- F-43m SiGe (110)/F-43m SiC (110): r2SCAN+rVV10 with HSE06 band edges barrier height for holes going from the film to the substrate 1.77 eV, barrier height for electrons going from the substrate to the film 0.55 eV
- P4/nmm SnO (001) on top of Fddd BaAu2P4 (001): r2SCAN+rVV10 shortest interatomic distance across the interface 2.49 Å
- Au(001) on TiO2-ended BaTiO3(001) (cubic perovskite structure): r2SCAN+rVV10 interface spacing 2.44 Å
- R-3m TlBiTe2 (10-14) on top of P42/mnm SnO2 (100): r2SCAN+rVV10 ideal work of separation 0.78 J m⁻², shortest interatomic distance across the interface 2.29 Å, interface dipole Δ -1.76 eV
- SiGe (110) contacted by TiCu2Al: r2SCAN with HSE06 band edges (remark: this method failed its lab check) n-type Schottky barrier 0.63 eV, p-type Schottky barrier 0.40 eV
- SiGe (110) contacted by Zr3Co: r2SCAN with HSE06 band edges (remark: this method failed its lab check) n-type Schottky barrier 0.48 eV, p-type Schottky barrier 0.55 eV
- Al(001) on CaCO3(10−14) (calcite structure): r2SCAN+rVV10 interface spacing 1.70 Å
- ZnO (0001) contacted by TaPd3: r2SCAN with HSE06 band edges (remark: this method failed its lab check) n-type Schottky barrier -0.06 eV, p-type Schottky barrier 2.56 eV